Q: What does DD-r2SCANH give for monoclinic C6H8N10 in P21/c, monoclinic?
A: The smallest vertical gap relative to the band gap Eg, both from DD-r2SCANH is 0.13 eV.

Task: estimate the DD-r2SCANH with spin-orbit coupling result for monoclinic PbNaRbO3 in P21/m, monoclinic.
Answer: smallest vertical gap relative to the band gap Eg, both from DD-r2SCANH 0.05 eV

Q: What does DD-r2SCANH give for triclinic C2S7Cl6 in P-1, triclinic?
A: The smallest vertical gap relative to the band gap Eg, both from DD-r2SCANH is 0.10 eV.

Q: What does DD-r2SCANH with spin-orbit coupling give for monoclinic ordered Mg0.25Zn0.75O in Cm, monoclinic?
A: The smallest vertical gap relative to the band gap Eg, both from DD-r2SCANH is 0.00 eV.